According to HSE06, InAu2AsSe4 (P1, #1) has a calculated band gap of 1.34 eV.
According to r2SCAN+rVV10, TaPdF6 (C2/m, #12) has a calculated band gap of 1.39 eV.
At the HSE06 level, SnRh2Te (P21/c, #14) shows a calculated band gap of 0.00 eV.
At the HSE06 level, Mn2CdPbBr8 (P2/m, #10) shows a calculated band gap of 3.36 eV.